Simulation summary

the reaction cyclo[C(CHC)CH(O)CHCHCHCH]* → cyclo[C(CHC)CH(O)CCHCHCH]* + H* on Ru(10-15) by rev-vdW-DF2 → C–H distance in the transition state, breaking bond 1.63 Å, ν_imag of the transition state (magnitude, slab frozen) 923 cm⁻¹, net Bader charge on the adsorbate in the activated complex -1.46 e, ZPE correction to the forward barrier -0.14 eV
the reaction CHC* + O* → C2* + OH* on Mo(110) by rev-vdW-DF2 → C–H distance in the transition state, breaking bond 1.49 Å, H-O separation at the saddle point for the nascent bond 1.27 Å, ν_imag of the transition state (magnitude, slab frozen) 1612 cm⁻¹, net Bader charge on the adsorbate in the activated complex -2.17 e, ZPE correction to the forward barrier -0.14 eV
reaction Rh(hfac)* → Rh(CF3C(O)CC(CF3)O)* + H* on Rh(211), hfac: hexafluoroacetylacetonate by rev-vdW-DF2 → C–H distance in the transition state, breaking bond 1.67 Å, ν_imag of the transition state (magnitude, slab frozen) 831 cm⁻¹, net Bader charge on the adsorbate in the activated complex -0.83 e, ZPE correction to the forward barrier -0.20 eV
reaction CH2CHCCH* + O* → CHCHCCH* + OH* on the Ir(211) surface by rev-vdW-DF2 → C–H distance in the transition state, breaking bond 1.31 Å, H-O separation at the saddle point for the nascent bond 1.39 Å, ν_imag of the transition state (magnitude, slab frozen) 1372 cm⁻¹, net Bader charge on the adsorbate in the activated complex -1.04 e, ZPE correction to the forward barrier -0.17 eV